DFT results

According to HSE06, ordered Mg0.4Cd0.2Zn0.4Te [I-4m2, no. 119] has a calculated Eg (direct) of 2.26 eV and a calculated band gap with SOC of 1.97 eV.
According to r²SCAN, Ni15RhGe4 [P4/mmm] has a cell volume per atom of 11.2 A^3/atom.
At the r2SCAN+rVV10 level, Sc4IrIn3 intermetallic [P4/mmm, no. 123] (remark: the magnetic order is undecided) shows a net spin moment of 0.12 μB per atom.
According to r²SCAN, a (21-30) slab of Sc6MnBi2 intermetallic [P-62m, no. 189] has a surface energy per unit area of 1.04 J m-2.
At the r2SCAN+rVV10 level, aluminum monoxycarbide [Pna2_1, no. 33] shows a net spin moment of 0.00 μB per atom.
At the r2SCAN, with independent particles level, La4Co2Sn5 intermetallic [C2/m, no. 12] (gap: HSE06, wavelength: 365, period: 100, width: 30, height: 150) shows a n_film(365 nm) of 2.48 and a k_film(365 nm) of 2.56.
According to r2SCAN+DMFT at 600 K with a fixed double counting, NiCrTe4 (nickel chromium telluride) [C2/m, no. 12] has a change in resistivity ρ on lowering the assumed scattering rate from Γ to Γ/10 of 64 %.
According to r²SCAN, Ba2Nb2O7 (barium niobium oxide) [P-1, no. 2] has a total (electronic + ionic) dielectric constant of 10.9.
According to r²SCAN, Pt5Cu2Sn intermetallic [Pbam, no. 55] has an E_f of -0.26 eV/atom.
At the r²SCAN level, Cu2ZnSnTe2Se2 [C2] shows a mass density of 5.83 g/cm^3, a ΔE vs. competing phases of 35 meV/atom and a cohesive energy of the solid of 3.13 eV/atom.
According to r²SCAN, Hf3FeCo8 intermetallic [R3m, no. 160] has a mass density of 11.19 g/cm^3, a ΔE vs. competing phases of 47 meV/atom, a cohesive energy of the solid of 5.35 eV/atom and a DOS at the Fermi level of 0.65 per eV per atom.
At the r²SCAN level, the (101) surface of Al2SiS [I-42d] shows a surface energy per unit area of 0.92 J m-2.
According to Boltzmann equation in PET-MAD, on a structure that the potential relaxed and DFT didn't, LaZnAsO [P4/nmm] (temperature: 300, grain: 20) has an orientationally averaged lattice thermal conductivity κ_lat with grain-boundary scattering (d = 20 nm, T = 300 K, ML potential, BTE) of 2.82 W/(m·K).
At the an optimally tuned hybrid with spin-orbit coupling level, germanium disulfide [P6_3mc, no. 186] shows a calculated Eg of 1.26 eV. In experiments on GeS2 (amorphous), the optical gap is 3.15 eV.
At the r²SCAN level, barium pentatitanate [P2_1/c, no. 14] shows a mass density of 4.55 g/cm^3, a ΔE vs. competing phases of 1 meV/atom and a cohesive energy of the solid of 6.71 eV/atom. In experiments on it, the density is 4.58 g/cm³ (monoclinic, X-ray density, X-ray diffraction).
According to r²SCAN, Sc6Ni2Al [Immm] has a bulk modulus B of 80 GPa.
According to TASK, AgCd2BS4 [Pmn2_1, no. 31] has a calculated Eg^dir − Eg (TASK) of 0.01 eV.
According to r²SCAN, a (1 0 1) slab of Li5MgIn2 intermetallic [I4/mmm, no. 139] has a surface energy per unit area of 0.61 J m-2.
At the r2SCAN+rVV10 level, Fe3Al8 [C2/c] shows a mass density of 4.31 g/cm^3, a ΔE vs. competing phases of 12 meV/atom, a cohesive energy of the solid of 4.29 eV/atom and a DOS at the Fermi level of 0.23 per eV per atom.
At the r²SCAN level, Rb2Se5 (rubidium selenide) [P2_12_12_1, no. 19] shows a high-frequency dielectric constant ε∞ (r2SCAN) of 5.85.
At the PBEsol, with independent particles level, ScCu4Hg intermetallic [F-43m, no. 216] (gap: HSE06, wavelength: 365, period: 100, width: 30, height: 150) shows a n_film(365 nm) of 2.13 and a k_film(365 nm) of 2.63.
According to r2SCAN+U, CdMn2O4 [Fddd] has an E_f of -1.85 eV/atom.
According to r²SCAN, ScGaO3 (scandium gallium oxide) [Pnma, no. 62] has a mass density of 5.40 g/cm^3, a ΔE vs. competing phases of 56 meV/atom and a cohesive energy of the solid of 5.99 eV/atom.
At the Boltzmann equation in r2SCAN, with Be's mass set to 40 level, MgBe2Se3 [Cmc21] (temperature: 300, grain: 20, mass of: Be, mass: 40.0) shows an average lattice thermal conductivity at 300 K (BTE, r2SCAN) with the atomic mass of one element changed of 15.65 W/(m·K), a r2SCAN Boltzmann-transport lattice thermal conductivity κl along the best-conducting direction at 300 K after mass substitution on one element of 16.38 W/(m·K), a lattice thermal conductivity along the least conductive direction at 300 K (BTE, r2SCAN, one element's atomic mass modified) of 14.28 W/(m·K), a r2SCAN-BTE phonon thermal conductivity anisotropy factor (highest/lowest direction) at 300 K after changing the atomic mass of one element of 1.15, an orientationally averaged lattice thermal conductivity κl at 300 K with monoisotopic elements and mass substitution on one species (Peierls–Boltzmann equation, r2SCAN) of 16.52 W/(m·K) and a mean relative phonon linewidth at 300 K (BTE, r2SCAN, one element's mass changed) of 0.57 %.
According to r2SCAN+U, AlCrW2O8 (aluminum chromium tungsten oxide) [Cm, no. 8] has a bulk modulus B of 234 GPa.
At the Boltzmann equation in the hybrid HSE06 level, Y2NiMnO6 [P21/c] (temperature: 300) (remark: without scattering by spins) shows a HSE06 lattice thermal conductivity κ_lat at 300 K, averaged over x, y and z of 7.18 W/(m·K), a lattice thermal conductivity along the least conductive direction at 300 K (BTE, HSE06) of 6.73 W/(m·K) and a κph anisotropy ratio (max/min, 300 K, HSE06-BTE) of 1.13.
According to r2SCAN+rVV10, Si3As4 [P-43m] has a mass density of 4.27 g/cm^3, a ΔE vs. competing phases of 53 meV/atom and a cohesive energy of the solid of 3.87 eV/atom.
According to HSE06, ordered BeGe0.5Si0.5P2 [I-4, no. 82] has a calculated Eg of 1.57 eV.
According to PBEsol, a (10-10) slab of C14 MgIr2 has a surface energy per unit area of 2.06 J m-2.
At the r2SCAN, quasi-harmonic to first order level, Gd3YO6 (gadolinium yttrium oxide) [R-3, no. 148] shows a mean linear thermal expansion coefficient at 300 K from r2SCAN of 6.6 ×10⁻⁶ K⁻¹, an average linear thermal expansion coefficient from 300 to 1000 K calculated with r2SCAN of 7.67 ×10⁻⁶ K⁻¹, a r2SCAN Grüneisen parameter γ at 300 K of 1.27 and an isochoric temperature derivative of pressure at 300 K from r2SCAN of 2.78 MPa/K.
At the r²SCAN level, a (11-20) slab of Hf5NiSb3 (hafnium nickel antimonide) [P6_3/mcm, no. 193] (no spin) shows a workfunction of 4.10 eV.
According to the Boltzmann equation for a metal (r2SCAN, scaled by Ziman's formula, with PBEsol's spin-orbit correction), Th5As4Te [R-3m] (spin-orbit: if heavy) has a phonon-limited resistivity at 77 K from the Ziman formula (r2SCAN, including any spin-orbit correction) of 7.58 μΩ cm.